First-principles data

W2Mo3S3Se7 (Cm) | r2SCAN+D3(BJ) | ΔE_f: -0.8 eV per atom
Bi2Sb2Se3Te3 (#6), isolated sheet, 1L | PBE+D3(BJ) | ΔE_f: -0.2 eV per atom
InAlGa2O6 (#8) | PBEsol | ΔE_f: -2.1 eV per atom
SnNb3Se6S2, isolated sheet | PBEsol | ΔE_f: -0.7 eV per atom